Relaxed structures from a DFT study of interstitial Cl in MgZn7Se8 (F-43m)

They can include metastable forms and reference structures, such as a clean host or a free molecule. Learned potentials proposed many of the starting structures, and made any amorphous part.

A periodic cell (ClMg4Se32Zn28, charge -1), relaxed in r2SCAN with forces of up to 0.13 eV/Å left:
65
Lattice="0 11.4043 0 -11.4043 0 0 0 0 11.4043" pbc="T T T"
Zn -2.889 2.879 0.004
Zn -11.362 5.729 -0.001
Mg -5.675 5.677 0.042
Zn -8.572 8.561 0.016
Se -4.279 1.232 1.426
Se -7.406 4.257 1.447
Cl -4.315 4.311 1.405
Se -1.237 4.283 1.439
Se -9.999 7.182 1.443
Se -7.182 9.997 1.437
Se -9.967 1.417 1.472
Se -4.256 7.399 1.468
Se -1.416 9.971 1.469
Zn -5.711 2.89 2.816
Zn -2.893 5.705 2.848
Zn -8.573 0.009 2.879
Zn -11.357 2.84 2.882
Zn -8.632 5.733 2.883
Zn -5.737 8.633 2.885
Zn -0.01 8.577 2.878
Zn -2.84 11.356 2.881
Se -7.178 1.488 4.242
Se -1.432 1.436 4.288
Se -9.961 4.253 4.297
Se -7.144 7.147 4.291
Se -1.476 7.188 4.25
Se -9.984 9.99 4.306
Se -4.249 9.964 4.298
Se -4.279 4.284 4.496
Mg -5.732 0.02 5.699
Zn -0.022 0.018 5.709
Zn -8.576 2.854 5.723
Mg -0.008 5.741 5.703
Zn -8.56 8.559 5.726
Zn -2.854 8.575 5.725
Zn -2.835 2.84 5.786
Zn -5.731 5.731 5.773
Se -9.99 1.423 7.141
Se -7.183 4.29 7.137
Se -4.288 7.185 7.137
Se -1.421 9.994 7.146
Se -4.25 1.417 7.163
Se -1.417 4.265 7.16
Se -9.953 7.179 7.182
Se -7.174 9.962 7.175
Zn -5.737 2.832 8.489
Zn -2.84 5.734 8.498
Zn -8.559 0.015 8.576
Zn -2.858 0.006 8.569
Zn -0.017 2.854 8.553
Zn -8.561 5.723 8.58
Zn -5.73 8.557 8.573
Zn -0.023 8.551 8.578
Se -4.256 4.25 9.727
Se -1.469 1.472 9.941
Se -10.001 4.288 9.941
Se -9.952 9.949 9.942
Se -4.289 9.988 9.947
Se -7.14 1.438 9.985
Se -1.44 7.14 9.993
Se -7.163 7.164 9.98
Mg -0.009 0.013 11.386
Zn -8.655 2.83 11.384
Zn -2.838 8.639 11.402
Zn -5.733 11.354 11.395

A periodic cell (ClMg4Se32Zn28, charge +1), relaxed in r2SCAN with forces of up to 0.13 eV/Å left:
65
Lattice="0 11.4043 0 -11.4043 0 0 0 0 11.4043" pbc="T T T"
Zn -8.463 2.105 0.048
Zn -2.806 2.899 0.031
Mg -5.909 5.598 0.024
Zn -0.081 5.887 0.04
Zn -2.891 8.537 0.045
Zn -5.597 11.33 0.045
Se -8.455 4.427 0.147
Se -4.212 1.439 1.442
Se -1.357 4.318 1.425
Se -4.273 7.092 1.414
Se -9.979 7.263 1.451
Se -1.5 9.925 1.494
Se -7.054 9.962 1.45
Se -10.01 1.243 1.573
Cl -6.559 4.494 2.14
Zn -11.367 2.875 2.844
Zn -2.823 5.737 2.842
Zn -2.803 0.019 2.895
Zn -5.611 8.523 2.857
Zn 0 8.634 2.899
Zn -8.456 11.312 2.927
Zn -8.66 5.884 2.964
Zn -5.363 2.684 3.16
Se -9.876 4.235 4.224
Se -1.429 7.181 4.247
Se -7.114 1.464 4.275
Se -1.364 1.459 4.301
Se -7.073 7.164 4.309
Se -9.946 10.004 4.325
Se -4.195 9.951 4.253
Se -4.086 4.306 4.427
Zn -11.356 0.038 5.73
Mg -5.621 0.018 5.724
Zn -8.478 2.888 5.737
Mg -11.374 5.699 5.682
Zn -5.648 5.719 5.736
Zn -8.493 8.595 5.687
Zn -2.802 8.575 5.719
Zn -2.692 2.871 5.824
Se -9.896 1.445 7.15
Se -4.217 7.145 7.135
Se -9.944 7.245 7.079
Se -7.08 9.937 7.125
Se -1.397 10.034 7.126
Se -4.181 1.499 7.186
Se -7.082 4.315 7.163
Se -1.352 4.293 7.281
Zn -8.45 5.928 8.432
Zn -11.398 8.585 8.522
Zn -5.598 8.606 8.54
Zn -8.518 11.304 8.491
Zn -2.804 0.038 8.571
Zn -11.36 2.769 8.578
Zn -5.644 2.889 8.578
Zn -2.865 5.731 8.615
Se -10.081 4.612 9.799
Se -6.976 1.235 9.878
Se -7.081 7.279 9.914
Se -9.924 9.942 9.925
Se -1.417 1.478 9.999
Se -4.257 4.266 10.019
Se -1.455 7.225 9.966
Se -4.19 9.999 9.984
Zn -8.505 8.602 11.39
Mg -0.044 11.297 11.399

A periodic cell (ClMg4Se32Zn28, atomic moments summing to 0.7 μB), relaxed in r2SCAN:
65
Lattice="0 11.4043 0 -11.4043 0 0 0 0 11.4043" pbc="T T T"
Zn -2.814 2.869 0.012
Mg -5.72 5.683 0.036
Zn -8.569 8.572 0.014
Se -4.278 1.276 1.423
Cl -4.297 4.333 1.39
Se -1.213 4.283 1.449
Se -9.995 7.191 1.442
Se -7.161 9.999 1.442
Se -9.961 1.409 1.471
Se -7.41 4.264 1.451
Se -4.251 7.362 1.483
Se -1.445 9.963 1.462
Zn -5.775 2.891 2.815
Zn -8.577 0 2.883
Zn -11.338 2.827 2.89
Zn -8.65 5.736 2.889
Zn -2.821 5.718 2.862
Zn -5.748 8.621 2.9
Zn -0.01 8.589 2.87
Zn -2.846 11.366 2.882
Se -1.428 1.428 4.284
Se -7.184 1.478 4.25
Se -9.96 4.251 4.308
Se -7.15 7.147 4.294
Se -1.458 7.201 4.263
Se -9.991 9.993 4.308
Se -4.25 9.961 4.291
Se -4.287 4.298 4.442
Mg -5.734 0.017 5.705
Zn -0.022 0.014 5.721
Zn -2.844 2.836 5.74
Zn -8.576 2.851 5.73
Mg -0.007 5.737 5.718
Zn -8.572 8.565 5.729
Zn -2.85 8.578 5.731
Zn -5.741 5.742 5.764
Se -9.99 1.426 7.142
Se -7.163 4.289 7.14
Se -4.29 7.178 7.139
Se -1.422 9.989 7.149
Se -4.246 1.434 7.159
Se -1.453 4.262 7.15
Se -9.953 7.182 7.186
Se -7.179 9.964 7.174
Zn -5.753 2.811 8.502
Zn -0.018 2.87 8.532
Zn -2.845 5.737 8.51
Zn -8.576 0.006 8.575
Zn -2.855 0.001 8.562
Zn -8.561 5.728 8.575
Zn -5.736 8.568 8.567
Zn -0.016 8.556 8.579
Se -4.254 4.233 9.761
Se -1.457 1.47 9.928
Se -9.998 4.288 9.936
Se -7.15 1.431 9.988
Se -1.432 7.129 9.986
Se -7.164 7.174 9.972
Se -9.955 9.948 9.951
Se -4.284 9.984 9.959
Mg -0.013 0.006 11.391
Zn -8.661 2.83 11.387
Zn -11.351 5.733 11.4
Zn -2.833 8.601 11.384
Zn -5.737 11.363 11.385

A periodic cell (ClMg8Se64Zn56, charge -1), relaxed in r2SCAN:
129
Lattice="-11.4043 0 11.4043 0 11.4043 11.4043 -11.4043 11.4043 0" pbc="T T T"
Zn -2.849 -0.001 2.85
Zn 0 2.847 2.848
Zn -11.407 8.552 2.857
Zn -8.553 11.407 2.855
Se -4.275 4.273 4.27
Se -7.132 7.13 4.272
Se -9.975 9.973 4.277
Se -12.827 12.824 4.274
Zn -2.848 2.847 5.697
Zn -5.705 5.704 5.696
Zn -14.245 8.552 5.695
Zn -8.555 8.556 5.704
Zn -11.4 11.401 5.7
Zn -8.552 14.245 5.693
Se -7.15 4.281 7.1
Se -4.283 7.149 7.1
Se -12.822 9.972 7.124
Se -15.639 12.834 7.129
Se -9.975 12.821 7.124
Se -12.835 15.636 7.128
Se -9.943 7.158 7.157
Se -7.158 9.942 7.158
Zn -5.717 2.834 8.481
Zn -2.833 5.717 8.478
Zn -11.397 8.555 8.546
Zn -14.246 11.405 8.545
Zn -8.554 11.398 8.545
Zn -11.405 14.247 8.546
Zn -8.549 0.004 8.552
Zn -8.544 5.711 8.557
Zn -5.711 8.544 8.557
Zn -0.005 8.548 8.552
Se -15.647 15.648 9.721
Se -10.003 4.281 9.949
Se -9.941 9.941 9.941
Se -15.672 9.956 9.95
Se -12.86 12.859 9.931
Se -12.828 7.129 9.968
Se -7.141 7.14 9.959
Se -4.284 9.999 9.951
Se -18.532 12.829 9.973
Se -7.131 12.827 9.97
Se -9.958 15.671 9.951
Se -12.831 18.529 9.973
Zn -8.624 2.833 11.382
Zn -11.406 5.704 11.396
Zn -8.544 8.544 11.391
Zn -14.254 8.555 11.396
Zn -2.835 8.621 11.384
Zn -17.12 11.344 11.385
Mg -11.406 11.405 11.392
Zn -5.706 11.404 11.397
Zn -14.279 14.277 11.394
Zn -8.555 14.253 11.398
Mg -17.064 17.065 11.437
Zn -11.346 17.118 11.387
Se -12.832 4.273 12.826
Se -10.001 7.149 12.817
Se -12.842 9.926 12.849
Se -18.555 9.956 12.833
Se -7.151 9.998 12.819
Se -15.68 12.628 12.821
Se -9.927 12.84 12.85
Se -4.277 12.828 12.826
Cl -15.705 15.701 12.799
Se -12.632 15.677 12.822
Se -9.959 18.552 12.833
Se -15.648 7.159 12.856
Se -21.377 12.834 12.866
Se -7.161 15.646 12.858
Se -18.786 15.651 12.851
Se -15.652 18.781 12.852
Se -12.837 21.373 12.87
Zn -11.404 8.556 14.248
Zn -8.557 11.403 14.249
Zn -17.107 14.287 14.215
Zn -14.288 17.1 14.224
Zn -14.254 5.705 14.252
Zn -8.622 5.717 14.266
Zn -17.108 8.555 14.251
Zn -5.718 8.62 14.267
Zn -14.244 11.345 14.262
Zn -11.347 14.243 14.262
Zn -5.705 14.254 14.252
Zn -8.555 17.108 14.252
Se -12.862 7.162 15.643
Se -18.568 12.865 15.638
Se -7.163 12.86 15.644
Se -12.867 18.565 15.639
Se -15.656 9.925 15.663
Se -9.978 9.976 15.678
Se -12.832 12.828 15.674
Se -21.374 15.635 15.668
Se -9.927 15.654 15.664
Se -18.534 18.53 15.675
Se -15.637 21.372 15.669
Se -15.684 15.678 15.879
Mg -11.401 5.709 17.1
Zn -8.55 8.548 17.098
Zn -14.257 8.556 17.102
Mg -17.114 11.408 17.095
Zn -11.41 11.407 17.097
Mg -5.712 11.399 17.102
Zn -8.557 14.256 17.102
Mg -11.409 17.112 17.097
Zn -14.245 14.242 17.161
Zn -17.121 17.119 17.162
Se -12.829 9.976 18.528
Se -9.979 12.824 18.527
Se -18.556 15.67 18.547
Se -15.673 18.553 18.546
Se -15.658 12.84 18.578
Se -12.844 15.655 18.578
Se -21.349 18.565 18.561
Se -18.57 21.346 18.562
Zn -14.259 11.403 19.95
Zn -11.407 14.256 19.948
Zn -14.255 17.109 19.95
Zn -17.109 14.254 19.951
Zn -19.958 17.105 19.952
Zn -17.106 19.957 19.952
Se -12.864 12.86 21.343
Se -15.648 15.646 21.345
Se -18.564 18.562 21.346
Se -21.349 21.346 21.341
Mg -11.404 11.399 22.794
Zn -14.255 14.254 22.802
Mg -17.107 17.105 22.803
Zn -19.959 19.958 22.805

A periodic cell (ClMg8Se64Zn56, charge +1), relaxed in r2SCAN:
129
Lattice="-11.4043 0 11.4043 0 11.4043 11.4043 -11.4043 11.4043 0" pbc="T T T"
Zn -2.854 2.856 0.002
Mg -5.694 5.688 0.006
Zn -2.841 5.696 2.866
Zn -5.67 8.511 2.879
Zn -8.505 11.271 2.904
Se -12.838 12.83 4.24
Se -4.271 4.267 4.267
Se -7.123 7.106 4.277
Se -10.005 9.943 4.28
Zn -2.859 2.836 5.685
Zn -8.544 2.859 5.691
Zn -5.686 5.694 5.694
Zn -2.837 8.526 5.717
Zn -8.528 8.581 5.669
Zn -11.411 11.423 5.678
Mg -11.419 17.048 5.691
Se -7.133 4.288 7.132
Se -4.276 7.115 7.129
Se -10.001 7.256 7.068
Se -12.862 10.008 7.084
Se -7.155 9.962 7.146
Se -9.985 12.84 7.106
Se -15.668 12.859 7.139
Se -12.9 15.633 7.165
Zn -8.486 5.921 8.382
Zn -5.696 2.862 8.541
Zn -11.428 8.626 8.521
Zn -5.665 8.599 8.526
Zn -14.263 11.424 8.535
Zn -8.544 11.429 8.531
Zn -11.415 14.259 8.542
Zn -8.561 17.084 8.54
Zn -11.432 19.877 8.531
Zn -14.266 5.711 8.565
Zn -2.908 5.672 8.574
Zn -2.828 11.38 8.569
Zn -5.683 14.243 8.563
Se -10.165 4.622 9.737
Se -12.893 7.222 9.941
Se -7.139 7.251 9.911
Se -9.962 9.987 9.92
Se -18.427 12.583 9.861
Se -12.878 12.87 9.935
Se -15.659 9.947 9.952
Se -4.26 9.979 9.985
Se -7.124 12.833 9.974
Se -15.724 15.635 10.001
Se -9.983 15.666 9.968
Se -12.863 18.485 9.973
Mg -5.973 5.556 11.418
Zn -11.541 5.874 11.435
Zn -14.282 8.575 11.429
Zn -8.552 8.624 11.369
Zn -17.051 11.283 11.44
Mg -11.418 11.421 11.404
Zn -5.698 11.41 11.396
Zn -19.917 13.485 11.419
Zn -14.254 14.263 11.397
Zn -8.555 14.256 11.4
Zn -11.42 17.081 11.39
Zn -14.326 19.874 11.398
Zn -8.549 19.892 11.402
Mg -11.478 22.635 11.384
Se -8.559 4.406 11.474
Se -12.813 4.287 12.811
Se -10.017 7.233 12.836
Se -18.512 9.898 12.838
Se -7.122 9.99 12.832
Se -15.658 12.792 12.832
Se -4.273 12.833 12.823
Se -12.84 15.665 12.832
Se -15.746 18.463 12.789
Se -9.99 18.497 12.826
Se -15.634 7.138 12.869
Se -12.874 9.961 12.87
Se -9.946 12.863 12.861
Se -7.16 15.64 12.858
Se -12.94 21.256 12.871
Se -21.45 12.605 12.952
Cl -18.05 15.864 13.515
Zn -11.407 2.848 14.216
Zn -5.685 8.528 14.204
Zn -2.868 11.387 14.239
Zn -5.703 14.255 14.248
Zn -14.287 17.11 14.216
Zn -8.551 17.095 14.25
Zn -11.423 19.921 14.246
Zn -11.442 8.607 14.295
Zn -14.236 11.386 14.291
Zn -8.552 11.414 14.255
Zn -11.405 14.248 14.254
Zn -8.711 5.873 14.379
Zn -16.807 14.069 14.533
Se -7.156 12.864 15.647
Se -21.33 15.604 15.613
Se -9.946 15.638 15.645
Se -12.891 18.54 15.631
Se -15.662 21.328 15.62
Se -12.852 7.144 15.66
Se -15.631 9.92 15.664
Se -9.968 9.98 15.693
Se -18.553 12.825 15.652
Se -12.805 12.815 15.708
Se -18.512 18.541 15.698
Se -15.533 15.67 15.813
Mg -17.071 11.393 17.126
Zn -11.395 11.377 17.121
Mg -5.706 11.382 17.085
Zn -19.929 14.243 17.119
Zn -17.091 17.081 17.119
Mg -11.416 17.098 17.082
Zn -19.974 19.925 17.094
Zn -14.264 19.953 17.08
Zn -14.141 14.23 17.218
Se -12.82 9.949 18.544
Se -9.934 12.786 18.539
Se -18.517 15.661 18.534
Se -21.362 18.512 18.537
Se -15.667 18.517 18.52
Se -18.536 21.269 18.519
Se -15.611 12.85 18.592
Se -12.784 15.658 18.653
Zn -19.977 22.64 19.89
Zn -11.402 14.122 19.95
Zn -17.098 19.912 19.959
Se -18.559 18.523 21.339
Se -21.361 21.251 21.332
Se -12.845 12.828 21.394
Se -15.637 15.643 21.351

A periodic cell (ClMg8Se64Zn56, atomic moments summing to 0.7 μB), relaxed in r2SCAN:
129
Lattice="-11.4043 0 11.4043 0 11.4043 11.4043 -11.4043 11.4043 0" pbc="T T T"
Zn -0.01 2.847 2.846
Zn -5.7 8.547 2.849
Zn -11.396 8.559 2.849
Zn -8.563 11.395 2.847
Zn -2.847 0.006 2.854
Zn -8.54 5.703 2.851
Se -4.272 4.272 4.269
Se -7.122 7.123 4.279
Se -9.975 9.97 4.283
Se -12.828 12.828 4.281
Mg -5.715 0.006 5.716
Zn -8.547 2.843 5.707
Zn -2.853 2.851 5.694
Mg -11.401 5.702 5.697
Zn -5.697 5.699 5.694
Zn -8.55 8.55 5.703
Zn -2.842 8.549 5.706
Zn -14.243 8.557 5.698
Zn -11.401 11.403 5.7
Mg -5.703 11.396 5.701
Zn -8.556 14.247 5.698
Se -7.137 4.28 7.115
Se -4.28 7.134 7.116
Se -12.818 9.972 7.126
Se -9.974 12.82 7.127
Se -12.845 15.633 7.143
Se -9.943 7.159 7.157
Se -7.162 9.939 7.161
Se -15.638 12.852 7.152
Zn -5.735 2.823 8.511
Zn -2.796 5.753 8.498
Zn -11.396 8.552 8.549
Zn -14.247 11.396 8.544
Zn -11.392 14.251 8.549
Zn -8.551 5.71 8.552
Zn -5.708 8.551 8.557
Zn -8.55 11.4 8.551
Se -15.624 15.647 9.754
Se -10.004 4.28 9.947
Se -15.669 9.947 9.946
Se -9.939 9.939 9.939
Se -4.282 10.009 9.943
Se -12.844 12.844 9.932
Se -12.83 7.124 9.965
Se -7.151 7.147 9.954
Se -18.539 12.818 9.983
Se -7.123 12.829 9.967
Se -9.943 15.671 9.951
Se -12.818 18.549 9.987
Zn -8.624 2.84 11.377
Zn -11.416 5.7 11.394
Zn -14.253 8.545 11.395
Zn -8.546 8.552 11.398
Zn -2.833 8.649 11.387
Zn -17.12 11.328 11.38
Mg -11.393 11.392 11.405
Zn -5.701 11.413 11.398
Zn -14.236 14.213 11.415
Zn -8.538 14.255 11.399
Mg -17.086 17.116 11.444
Zn -11.333 17.124 11.374
Se -12.835 4.271 12.826
Se -10.001 7.138 12.813
Se -18.553 9.947 12.835
Se -7.152 10.009 12.819
Se -15.677 12.619 12.83
Se -4.273 12.826 12.829
Se -9.923 12.851 12.85
Cl -15.708 15.69 12.756
Se -12.643 15.68 12.825
Se -9.954 18.54 12.835
Se -15.646 7.157 12.858
Se -12.841 9.913 12.85
Se -21.372 12.843 12.866
Se -7.152 15.644 12.861
Se -18.768 15.652 12.872
Se -15.658 18.792 12.856
Se -12.828 21.385 12.873
Zn -14.254 5.705 14.249
Zn -17.136 14.221 14.216
Zn -14.265 17.167 14.202
Zn -8.635 5.735 14.287
Zn -11.401 8.551 14.257
Zn -5.72 8.654 14.282
Zn -14.235 11.326 14.274
Zn -8.557 11.411 14.258
Zn -11.334 14.244 14.271
Zn -5.7 14.251 14.254
Se -12.863 7.154 15.644
Se -7.158 12.862 15.647
Se -12.853 18.572 15.645
Se -15.653 9.911 15.672
Se -9.978 9.975 15.678
Se -18.579 12.843 15.65
Se -12.819 12.818 15.667
Se -21.382 15.632 15.67
Se -9.915 15.653 15.668
Se -18.54 18.547 15.671
Se -15.634 21.387 15.685
Se -15.687 15.678 15.807
Mg -11.406 5.715 17.11
Zn -8.557 8.556 17.104
Zn -11.403 11.405 17.099
Zn -14.231 14.235 17.127
Zn -17.135 17.134 17.132
Se -12.824 9.974 18.527
Se -9.976 12.821 18.528
Se -18.538 15.67 18.534
Se -15.672 18.535 18.53
Se -15.652 12.858 18.562
Se -12.855 15.651 18.567
Se -21.347 18.565 18.564
Se -18.571 21.344 18.565
Zn -14.251 11.414 19.938
Zn -11.412 14.246 19.941
Zn -19.944 17.117 19.944
Zn -17.106 19.952 19.943
Zn -11.4 8.557 19.953
Zn -8.553 11.404 19.954
Zn -17.101 14.258 19.955
Zn -14.257 17.105 19.954
Se -12.866 12.863 21.341
Se -15.646 15.645 21.349
Se -18.558 18.561 21.344
Se -21.342 21.343 21.342
Mg -11.397 11.406 22.784
Zn -14.255 14.253 22.803
Mg -17.105 17.104 22.805
Zn -19.956 19.954 22.799

A periodic cell (ClMg4Se32Zn28, charge +1), relaxed in r2SCAN:
65
Lattice="0 11.4043 0 -11.4043 0 0 0 0 11.4043" pbc="T T T"
Mg -5.702 5.714 0.033
Zn -0.022 5.731 0.004
Se -7.4 4.221 1.229
Se -4.286 1.367 1.345
Se -9.991 1.437 1.434
Se -1.445 4.303 1.433
Se -9.987 7.155 1.414
Se -7.139 9.965 1.411
Se -1.464 9.984 1.432
Se -4.203 7.189 1.471
Zn -6.169 2.403 2.387
Zn -0.016 2.858 2.823
Zn -8.589 5.704 2.829
Zn -2.597 5.941 2.833
Zn -11.348 8.659 2.8
Zn -8.605 11.359 2.815
Zn -2.883 11.369 2.844
Zn -5.71 8.547 2.852
Cl -5.283 4.41 3.187
Se -7.247 1.407 4.242
Se -1.414 1.39 4.234
Se -9.971 4.255 4.217
Se -4.256 9.944 4.241
Se -7.112 7.102 4.276
Se -1.323 7.348 4.291
Se -9.951 9.989 4.283
Se -3.721 4.663 4.81
Zn -11.375 0.002 5.687
Zn -8.584 2.891 5.676
Mg -11.365 5.752 5.698
Zn -8.532 8.545 5.681
Zn -2.824 8.643 5.735
Mg -5.712 11.401 5.683
Zn -2.737 2.63 5.816
Zn -5.721 5.893 5.934
Se -9.994 1.468 7.105
Se -7.124 4.289 7.11
Se -1.501 4.322 7.133
Se -7.181 9.965 7.141
Se -4.286 1.438 7.191
Se -9.916 7.187 7.17
Se -4.244 7.291 7.233
Se -1.401 10.046 7.152
Zn -8.587 0.002 8.511
Zn -0.039 2.875 8.51
Zn -11.391 8.577 8.543
Zn -2.86 0.014 8.585
Zn -5.732 2.876 8.564
Zn -8.532 5.73 8.554
Zn -2.879 5.764 8.601
Zn -5.749 8.64 8.599
Se -7.156 1.411 9.934
Se -1.485 1.521 9.927
Se -10.054 4.323 9.901
Se -4.27 4.272 9.94
Se -9.949 9.969 9.93
Se -7.15 7.179 9.955
Se -1.417 7.165 9.98
Se -4.275 9.996 9.984
Zn -8.745 2.758 11.219
Mg -0.038 0.018 11.348
Zn -2.888 2.894 11.392
Zn -8.574 8.559 11.376
Zn -2.85 8.584 11.401
Zn -5.74 11.361 11.35

A periodic cell (ClMg4Se32Zn28, charge +1), relaxed in r2SCAN:
65
Lattice="0 11.4043 0 -11.4043 0 0 0 0 11.4043" pbc="T T T"
Zn -8.56 2.884 0.009
Zn -0.023 5.703 0.007
Se -4.493 1.408 1.201
Se -7.158 4.275 1.446
Se -1.411 4.267 1.434
Se -9.994 7.149 1.394
Se -4.257 7.156 1.444
Se -1.456 9.884 1.374
Se -7.173 9.967 1.403
Se -9.954 1.488 1.468
Zn -3.308 10.948 2.394
Zn -8.561 0.017 2.833
Zn -5.732 2.855 2.829
Zn -11.159 3.077 2.834
Zn -2.874 5.684 2.833
Zn -8.496 5.806 2.796
Zn -5.762 8.51 2.817
Zn -0.027 8.515 2.843
Cl -2.459 1.546 3.239
Se -7.178 1.478 4.222
Se -1.482 7.149 4.22
Se -9.965 9.944 4.232
Se -4.324 9.878 4.243
Se -4.262 4.257 4.284
Se -9.806 4.42 4.279
Se -7.111 7.142 4.284
Se -0.865 1.814 4.826
Mg -5.696 0.051 5.67
Zn -8.512 2.899 5.696
Zn -5.689 5.7 5.677
Mg -11.378 5.784 5.713
Zn -2.862 8.514 5.68
Zn -8.523 8.565 5.695
Zn -11.291 11.181 5.82
Zn -2.861 3.073 5.949
Se -10 1.495 7.104
Se -7.113 4.31 7.129
Se -4.305 7.147 7.112
Se -1.472 9.945 7.145
Se -7.166 10.001 7.128
Se -4.226 1.484 7.15
Se -9.926 7.226 7.177
Se -1.413 4.424 7.288
Zn -8.584 0.008 8.522
Zn -5.698 2.881 8.538
Zn -8.559 5.73 8.546
Zn -5.744 8.569 8.51
Zn -2.876 0.015 8.561
Zn -0.008 2.903 8.596
Zn -2.901 5.802 8.607
Zn -0.009 8.562 8.583
Se -7.197 1.472 9.905
Se -1.476 1.482 9.926
Se -4.251 4.269 9.936
Se -7.178 7.196 9.926
Se -9.972 9.996 9.935
Se -4.301 9.963 9.936
Se -9.969 4.309 9.99
Se -1.421 7.143 9.991
Zn -5.882 11.318 11.228
Zn -2.885 8.511 11.35
Mg -0.024 0.052 11.401
Zn -2.869 2.862 11.377
Mg -5.722 5.726 11.372
Zn -8.596 8.567 11.366

A periodic cell (ClMg4Se32Zn28, charge +1), relaxed in r2SCAN with forces of up to 0.20 eV/Å left:
65
Lattice="0 11.4043 0 -11.4043 0 0 0 0 11.4043" pbc="T T T"
Mg -5.715 5.708 0.037
Zn -0.032 5.722 0.008
Zn -2.881 8.542 0.027
Se -7.4 4.22 1.243
Se -9.994 1.432 1.433
Se -4.294 1.382 1.357
Se -1.449 4.284 1.44
Se -9.996 7.147 1.412
Se -7.148 9.952 1.417
Se -1.481 9.971 1.421
Se -4.215 7.146 1.51
Zn -6.151 2.453 2.414
Zn -0.022 2.836 2.832
Zn -8.594 5.7 2.829
Zn -11.363 8.655 2.79
Zn -8.608 11.355 2.816
Zn -2.89 11.361 2.835
Zn -2.604 5.884 2.875
Zn -5.727 8.53 2.863
Cl -5.292 4.421 3.333
Se -1.404 1.348 4.24
Se -7.25 1.402 4.239
Se -9.98 4.247 4.217
Se -4.269 9.942 4.235
Se -7.138 7.105 4.291
Se -1.339 7.352 4.288
Se -9.959 9.975 4.281
Se -3.631 4.597 4.931
Zn -8.583 2.885 5.672
Mg -11.374 5.757 5.687
Zn -8.563 8.529 5.694
Zn -2.843 8.641 5.736
Zn -11.375 11.371 5.703
Mg -5.735 11.383 5.684
Zn -2.744 2.518 5.837
Zn -5.74 5.889 5.932
Se -10.005 1.463 7.1
Se -7.125 4.276 7.116
Se -1.531 4.329 7.109
Se -7.212 9.96 7.142
Se -4.307 1.389 7.223
Se -9.944 7.18 7.185
Se -4.269 7.299 7.236
Se -1.411 10.022 7.164
Zn -8.599 0.005 8.518
Zn -0.04 2.86 8.511
Zn -8.541 5.728 8.549
Zn -5.738 2.861 8.582
Zn -2.897 5.773 8.595
Zn -5.776 8.648 8.602
Zn -0.015 8.558 8.572
Zn -2.872 11.37 8.605
Se -7.167 1.404 9.947
Se -1.5 1.51 9.918
Se -10.066 4.319 9.895
Se -4.277 4.272 9.938
Se -9.963 9.963 9.932
Se -1.442 7.147 9.997
Se -7.163 7.171 9.958
Se -4.294 9.972 10.014
Zn -8.744 2.771 11.229
Mg -0.048 0.016 11.349
Zn -2.893 2.891 11.388
Zn -8.585 8.555 11.377
Zn -5.753 11.363 11.372

A periodic cell (ClMg4Se32Zn28, charge +1), relaxed in HSE06 with forces of up to 0.23 eV/Å left:
65
Lattice="0 11.4043 0 -11.4043 0 0 0 0 11.4043" pbc="T T T"
Zn -8.467 2.122 0.049
Zn -2.808 2.906 0.028
Mg -5.907 5.592 0.023
Zn -0.086 5.88 0.049
Se -8.47 4.468 0.129
Zn -2.889 8.534 0.051
Zn -5.59 11.325 0.051
Se -4.2 1.436 1.445
Se -1.366 4.316 1.434
Se -4.286 7.08 1.405
Se -9.969 7.252 1.44
Se -1.487 9.928 1.494
Se -7.058 9.967 1.458
Se -10.02 1.227 1.567
Cl -6.575 4.504 2.127
Zn -11.357 2.879 2.836
Zn -2.825 5.742 2.842
Zn -2.795 0.016 2.903
Zn -5.61 8.524 2.854
Zn -11.4 8.621 2.902
Zn -8.463 11.317 2.934
Zn -8.665 5.885 2.975
Zn -5.368 2.698 3.147
Se -9.884 4.236 4.238
Se -7.106 1.463 4.28
Se -1.358 1.473 4.293
Se -7.065 7.159 4.306
Se -1.418 7.167 4.255
Se -9.949 9.999 4.327
Se -4.205 9.956 4.261
Se -4.083 4.307 4.419
Zn -11.361 0.041 5.723
Mg -5.622 0.022 5.725
Zn -8.478 2.888 5.737
Mg -11.372 5.695 5.683
Zn -5.643 5.711 5.733
Zn -8.492 8.59 5.686
Zn -2.798 8.57 5.712
Zn -2.691 2.871 5.829
Se -9.899 1.444 7.143
Se -4.218 7.149 7.14
Se -9.958 7.242 7.072
Se -7.076 9.942 7.116
Se -1.393 10.026 7.125
Se -4.188 1.492 7.188
Se -7.083 4.316 7.161
Se -1.336 4.296 7.279
Zn -8.453 5.929 8.419
Zn -11.398 8.58 8.53
Zn -5.61 8.605 8.548
Zn -8.519 11.307 8.486
Zn -2.795 0.038 8.572
Zn -11.35 2.771 8.58
Zn -5.646 2.893 8.578
Zn -2.86 5.72 8.613
Se -10.079 4.629 9.8
Se -6.971 1.227 9.88
Se -7.087 7.258 9.928
Se -9.929 9.952 9.93
Se -1.409 1.479 10.006
Se -4.263 4.275 10.022
Se -1.457 7.216 9.969
Se -4.185 9.994 9.982
Zn -8.502 8.609 11.39
Mg -0.048 11.295 11.397
